Calculated properties

crystal & symmetry & system & method & remark & result \\
\hline
alpha-aluminum oxide & - & Ga(Al)-N(O) pair, charge +2, spin 1/2, about C1 symmetry, nucleus: O with 4 Al at 1.84 to 2.01 Å, 2.41 Å from the atom with the most spin & DD-PBE0 on HSE06 geometries & - & isotropic ¹⁷O hyperfine coupling a -15.6 MHz; axial ¹⁷O hyperfine coupling b (A∥ = a + 2b) -12.8 MHz; quadrupole coupling eQVzz/h of ¹⁷O 2.38 MHz; net spin on the atom (in its Voronoi cell) 0.069 electrons \\
monoclinic ZrO2 & P21/c & Se on O's site, charge -1, spin 1/2, on the O site with 3 Zr at a mean 2.09 Å, about C1 symmetry, nucleus: O with 4 Zr at 2.14 to 2.28 Å, 2.14 Å from the atom with the most spin & PBEsol on HSE06 geometries & - & isotropic ¹⁷O hyperfine coupling a 2.28 MHz; axial ¹⁷O hyperfine coupling b (A∥ = a + 2b) -5.20 MHz; quadrupole coupling eQVzz/h of ¹⁷O -0.39 MHz; net spin on the atom (in its Voronoi cell) 0.061 electrons \\
hafnia & Pca2₁, no. 29 & F(O)-Mg(Hf) pair, charge 0, spin 1/2, on the O site with 3 Hf at a mean 2.10 Å, about C1 symmetry, nucleus: O with 3 Hf at 2.05 to 2.14 Å, 2.76 Å from the atom with the most spin & r2SCAN on HSE06 geometries & this charge is never the stable one; the electron may be partly the host's own; in a test radical the isotropic part was over 25% off the all-electron value & isotropic ¹⁷O hyperfine coupling a -6.15 MHz; axial ¹⁷O hyperfine coupling b (A∥ = a + 2b) -4.67 MHz \\